First-principles data

Compound  Case  Theory  Remark  Segregation energy from a substitutional site in bulk WSi2 (negative if bound) (most stable site) [eV]
As substitutional for Si at the C11b WSi2 (211) twin boundary  one solute atom per 0.85 nm²  DFT-PBEsol  not checked against measurements  -0.65